Calculated properties

a hydrogen-like model (on r2SCAN+rVV10's band mass) run on Zn2AlSbTe2 [No. 9], Mg_{Al} defect (remark: a hydrogen-like estimate) finished: Mg's acceptor level above the valence-band top = 0.05 eV, defect's deepest level, from the nearer band edge = 0.05 eV